DFT results

Within r²SCAN, B_Be-B_Be in alpha-beryllia (charge -2, C1 symmetry) is found to have a bond length B-O (the shortest at the defect) of 1.393 Å, a bond length B-O (the 2nd shortest at the defect) of 1.435 Å and a net spin moment of 0 μB.